DFT results

Formula & Space group & System & Functional & Remark & Result & lab value \\
\hline
VCrTlI6(11-20) slab & P312 & film 3.5 angstroms in thickness & hybrid DFT (HSE06) & - & largest local magnetic moment (spin contribution) 3.735 μB & - \\
BiSnCu2Au2(100) slab & I4mm & film 6.3 angstroms in thickness & DFT-PBEsol & - & E_vac − EF 4.5 eV & - \\
NiCo2TiSi5 & P3m1 & - & AM05 & - & mean density of states in a window of roughly ±0.4 eV centred on EF 0.413 states/eV per atom & - \\
InCu4Au & F-43m & neutral antisite Au on the In sublattice, vs. pure elements, 24 atoms/cell & MACE-MPA-0 (machine-learned potential) & - & E_f 0.3 eV & - \\
ZnCdMg4O6 & C2/m & neutral antisite Cd on the Zn sublattice, vs. pure elements, 48 atoms/cell & SevenNet-l3i5 (machine-learned potential) & - & E_f 0.7 eV & - \\
α-quartz SiO2 & - & - & PBEsol+D3(BJ) & - & calculated largest spacing between adjacent energy levels near the Fermi level 5.846 eV; calculated E_gap (HOMO-LUMO) 5.846 eV & band gap = 9.0 eV (quartz, approximate) \\
Ga2Al3O8 & C2/m & (100) surface, 4.5 Å film & r2SCAN+D3(BJ) & - & E_vac − EF 6.6 eV & - \\
Nb2F5 & Im-3m & neutral Nb vacancy, 42-atom cell, Nb-rich growth conditions & DFT (r2SCAN) & - & E_f 4.4 eV & - \\
Al4Cu2Co & - & (100)-oriented film, thickness t ≈ 12 Å (ordered-cell indices), Sn substitution at the outermost Al sites & DFT (r2SCAN) & - & E_vac − EF 4.2 eV & - \\
zincblende MgSe & - & Sb replacing Mg, 1 in every 27 substituted & optB88-vdW & doubtful: it includes the strain energy of another functional's geometry & substitution energy 4.5 eV & - \\
Cu5Co2(100) slab & Immm & film 3.7 angstroms in thickness & r2SCAN+rVV10 & - & mean density of states in a window of roughly ±0.2 eV centred on EF 0.413 states/eV per atom; largest local magnetic moment (spin contribution) 2.041 μB & - \\
LaCa4Se5 & - & (001)-oriented film, roughly 15 Å in thickness, a {100} face of the cubic parent, outermost calcium substituted with zinc & DFT-PBEsol & - & avg. NN distance rNN 2.791 Å; height difference Δz between the highest and lowest atoms 11.93 Å; first-neighbor distance from a substitutional site to the film's host atoms 2.729 Å & - \\
IrLa2 & P-3m1 & - & r2SCAN+SOC & - & mean atomic volume 36 Å3/atom & - \\
NiPtCo3Fe5(110) slab & P4mm & film 7.7 angstroms in thickness & DFT (r2SCAN) & - & surface energy γ 2.4 J m-2 & - \\
MoPt2Cu & P4/mmm & (110) surface, 3.9 Å film & HISS & - & E_vac − EF 5.1 eV & - \\
Ru2SrBaO6(100) slab & I-42m & film 5.6 angstroms in thickness & DFT-PBEsol & doubtful & E_vac − EF 4.1 eV & - \\